Within r2SCAN ΔSCF, Ga on Hf's site next to Ta on Hf's site in HfZrO4 (Pc) (polar orthorhombic phase, Hf and Zr in alternate (001) planes, charge -2, atom: Ta with 7 O at 1.90 to 2.17 Å, part of the defect) (remark: such values missed their lab check, which had only other elements; the frozen core may make Ta's shifts 10 to 20% too large) is found to have an initial-state part of the Ta 4f shift (relative to Ta on Hf's site at charge +1) of -1.12 eV.